First-principles data

When an In-on-Hf substitution complexed with the O vacancy (In_Hf–V_O) in monoclinic HfO2 [P21/c] (charge -2, spin 1/2, on the O site with 3 Hf at a mean 2.08 Å, about C1 symmetry, nucleus: Hf with 6 O at 2.10 to 2.24 Å, with the most spin) is calculated with HSE (remark: hardly checked against measurements for such a metal; the orbital term is left out, and may be large; the isotropic part lacks core polarization), the ¹⁷⁷Hf isotropic hyperfine parameter a_iso is -29.0 MHz and the ¹⁷⁷Hf anisotropic hyperfine parameter b (A∥ = a + 2b) is 8.77 MHz.
When the Hf vacancy (V_Hf) in hafnium zirconium oxide HfZrO4 [Pc] (polar orthorhombic phase, Hf and Zr in alternate (001) planes, charge -1, spin 1/2, about C1 symmetry, nucleus: Hf with 7 O at 2.08 to 2.29 Å, 2.98 Å from the atom with the most spin) is calculated with DD-PBE0 on HSE06 geometries (remark: the state is in doubt; the isotropic part lacks core polarization), the ¹⁷⁷Hf isotropic hyperfine parameter a_iso is 25.9 MHz and the ¹⁷⁷Hf anisotropic hyperfine parameter b (A∥ = a + 2b) is 3.82 MHz.